According to r²SCAN, the (100) surface of Ta8Nb5 (P-1) (5.2 Å film) has a density of states within about 0.2 eV of the Fermi level of 1.221 states/eV per atom.